Computed values

rev-vdW-DF2 run on reaction Ti(NH3)CpCl2* → Ti(NH2)CpCl2* + H* on N/Ti-terminated TiN(100) finished: N-H distance in the transition state (breaking bond) = 1.38 Å, magnitude of the transition state's imaginary frequency (rigid slab) = 1434 cm-1, net Bader charge on the adsorbate in the transition state = -0.32 e, zero-point correction to the forward barrier = -0.14 eV
rev-vdW-DF2 run on CNH* → CN* + H* on Co/Si-terminated CoSi2(110) finished: N-H distance in the transition state (breaking bond) = 1.41 Å, magnitude of the transition state's imaginary frequency (rigid slab) = 1192 cm-1, net Bader charge on the adsorbate in the transition state = -0.61 e, zero-point correction to the forward barrier = -0.18 eV
rev-vdW-DF2 run on NH3* decomposition to NH2* + H* over Mo/N-terminated β-Mo2N(001) finished: N-H distance in the transition state (breaking bond) = 1.48 Å, magnitude of the transition state's imaginary frequency (rigid slab) = 1375 cm-1, net Bader charge on the adsorbate in the transition state = -0.42 e, zero-point correction to the forward barrier = -0.25 eV
rev-vdW-DF2 run on reaction Ta((CH3)3CNH)(NH)* → Ta((CH3)3CN)(NH)* + H* on N-terminated ε-TaN(10-11) finished: N-H distance in the transition state (breaking bond) = 1.38 Å, magnitude of the transition state's imaginary frequency (rigid slab) = 1104 cm-1, net Bader charge on the adsorbate in the transition state = 0.01 e, zero-point correction to the forward barrier = -0.17 eV